orthorhombic Sr₂Ta₂O₇(010) on cubic InP(100); r²SCAN+rVV10 with HSE06 band edges; valence offset (film less substrate) -2.85 eV; conduction offset (film less substrate) 0.126 eV